First-principles data

formula; system; functional; remark; segregation energy from a substitutional site in bulk Mo (negative if bound) [eV]
Bi solute at the Σ13 (510)/[001] symmetrical tilt grain boundary of bcc Mo; substitutional at the most compressed Mo site, one solute per 0.76 nm²; r2SCAN meta-GGA; this method missed its lab check; -0.09